Within HISS, a sheet of VTe2H in R3m (1 layer) is found to have a calculated band gap of 1.7 eV.